Computed values

We ran DFT (r2SCAN) on CdAgCu (space group I4mm) (remark: doubtful) and found that its mean Fermi velocity is 12.95 10⁵ m/s.
We ran DFT (LDA) on Ni3S (space group Cmcm) (+4.5% biaxial strain in the (001) plane) and found that its density of states within about 0.2 eV of the Fermi level is 1.196 states/eV per atom.
We ran DFT (r2SCAN) on Bi₂ScAlO₆ (space group R3) (+1.5% (0001) biaxial strain) and found that its lattice constant a is 5.646 Å, its lattice constant c is 13.84 Å, its density is 7.637 g/cm³, its mean distance to the nearest neighbour is 2.016 Å, its shortest distance from Al to its first shell of neighbours is 1.905 Å and its longest distance from Al to its first shell of neighbours is 1.994 Å.
When Ba₂LaBiO₆ (space group C2/m) is calculated with DFT (r2SCAN), the computed smallest direct gap is 2.716 eV. In experiments on it, the optical gap is 1.77 eV (monoclinic double perovskite, powder, diffuse reflectance).
We ran DFT (r2SCAN) on BaMgCu₂ (space group R-3m) and found that its volume is 24.8 Å³ per atom.
We ran DFT (PBEsol) on MgCd₂ZnTe₄ (space group R3m) and found that its bulk modulus is 41 GPa.
We ran hybrid DFT (HSE06) on CsGaSe2 (space group C2/c) and found that its volume is 35.9 Å³ per atom.
When ordered Sn₀.₇₅Ge₀.₂₅Se (space group Cm) is calculated with DFT (PBEsol) (remark: doubtful), the mean electronic relative permittivity is 11.37 and the long-wavelength refractive index (mean over directions) is 3.372.
When WNi₂ (space group Immm) (-1% (001) biaxial strain) is calculated with DFT (PBEsol), the volume is 11.9 Å³ per atom.
We ran vdW-DF2 on ordered VSe₁.₂₅S₀.₇₅ (space group Cm) and found that its energy of formation is -0.78 eV per atom.
When CaSrNF (space group R3m) is calculated with DFT (LDA), the computed band gap is 1.66 eV.
When YZnP (space group P-6m2) is calculated with DFT (PBEsol), the elastic constant C33 is 134.5 GPa, the elastic constant C44 is 77.99 GPa, the Drude plasma energy (mean over directions) is 2.051 eV, the Drude plasma energy (in the basal plane) is 2.054 eV, the Drude plasma energy (along c) is 2.046 eV and the resistivity times mean free path, ρλ (mean over directions) is 65.26 10⁻¹⁶ Ω m².